Simulation summary

Compound, Space group, Theory, Result
half-Heusler ZrRuTe, -, r2SCAN, static dielectric constant 26
N6 Na1 P1 Si2 Sr2, "P21/c, no. 14", PBEsol, volume 13 Å³ per atom